DFT results

- GeBiSbTe₄, ultrathin sheet, strained +0.5% along both in-plane axes: PBEsol (remark: doubtful) ionization energy 5.2 eV
- monoclinic Mo₂Re₂S₅Se₃ (space group Pm): PBE+D3(BJ) calculated energy band gap 0.0 eV
- orthorhombic Pd₂NiSi₆ (space group Immm), constrained to the Co₂NiSi₆ lattice: LDA average DOS within approximately ±0.2 eV of the Fermi level 0.269 states/eV per atom
- NbMoS4 (space group P-6m2), +3% biaxial strain in the (0001) plane, other dimensions held: PBE+D3(BJ) (remark: without LO-TO splitting) highest-frequency Γ mode without LO–TO splitting 424 cm-1
- tetragonal YSc₂BN₄ (space group I4̄m2): PBEsol E_f -1.0 eV/atom
- HfTiGe2Si2 (space group C2), -1.2% biaxial strain in the (001) plane: MACE-MPA-0 (machine-learned potential) ΔE vs. the undeformed cell 4.195 meV atom⁻¹, mean in-plane stress σ∥ (positive = tensile) -3.597 GPa
- rhombohedral ordered AlP₀.₅Sb₀.₅ (space group R3m), pressure: 4 GPa: r2SCAN wavenumber of the lowest-lying optical phonon at the Brillouin zone centre (negative if imaginary) 73.32 cm-1
- rhombohedral Ga₂Al₃As₄P (space group R3m): GFN1-xTB (tight binding) G_VRH 30.56 GPa, isotropic Young's modulus in the Voigt–Reuss–Hill (VRH) scheme 79.05 GPa, elastic constant C11 111.6 GPa, elastic constant C12 44.12 GPa, elastic constant C13 36.23 GPa, elastic constant C33 117.4 GPa
- BaErNi2O5 (space group P4/mmm): PBE+U lattice constant a 3.878 angstrom, c 7.601 angstrom
- cubic HfS₂ (space group Fd3̄m), (111)-plane biaxial strain: -1%: PET-MAD-S 1.6+D3(BJ) (machine-learned potential) ΔE vs. the undeformed cell 1.619 meV atom⁻¹, mean in-plane stress σ∥ (positive = tensile) -1.184 GPa
- monoclinic ordered Sn₀.₁₂₅Si₀.₈₇₅C (space group Pm): r2SCAN orientationally averaged effective hole mass (harmonic average) 0.647 m_0
- B2 CoAl, (001) plane strained biaxially by +1%, remaining dimensions unchanged: CHGNet 0.3.0 (machine-learned potential) (remark: without LO-TO splitting) highest-frequency Γ mode without LO–TO splitting 216 cm-1
- hexagonal SiO₂ (space group P6₂22): GLLB-SC (remark: doubtful) orientationally averaged effective hole mass (harmonic average) 4.005 m_0
- orthorhombic CsAlSiO₄ (space group Pnc2): RPBE average electron effective mass 0.46 m_0
- triclinic LiMnO₂ (space group P1̄): PBEsol mass per unit volume 4.325 g/cm^3, ⟨dNN⟩ 1.941 angstrom, lattice constant a 2.774 angstrom, b lattice parameter 3.032 angstrom, c 5.006 angstrom, average Li-site bond length (6 nearest neighbors) 2.131 angstrom; vs expt.: LiMnO2 (orthorhombic, Pmmn): density 4.2 g/cm³
- trigonal Ge₂Ga₂Te₅ (space group P3̄m1), (0001)-plane biaxial strain: +2.4%: rev-vdW-DF2 mean in-plane stress σ∥ (positive = tensile) 1.490 GPa